{"compound": "PbGeSi2C2Sn2", "space_group": "C2, monoclinic", "method": "r2SCAN", "mean interatomic distance between lead and its 4 nearest neighbouring atoms [angstrom]": 2.699}
{"compound": "Cd2SnPbP3Sb", "space_group": "P1", "method": "r2SCAN", "mean interatomic distance between lead and its 4 nearest neighbouring atoms [angstrom]": 2.701}
{"compound": "CaPbCu2As2F2", "space_group": "Imma, orthorhombic", "method": "r2SCAN", "mean interatomic distance between lead and its 4 nearest neighbouring atoms [angstrom]": 2.612}